PET-OMAD-S (machine-learned potential) run on AlAs2Ga2Sb in P3m1, trigonal (remark: doubtful: the cell and its end members may not have kept one structure) finished: mixing energy relative to Ga3SbAs2 and Al3SbAs2 in the P3m1 structure = -5.891 meV/atom
HSE06+D3(BJ) run on Al3Ga3Sb2As4 in P3m1 (remark: doubtful: it includes the strain energy of another functional's geometry) finished: mixing energy relative to Ga3SbAs2 and Al3SbAs2 in the P3m1 structure = 2.770 meV/atom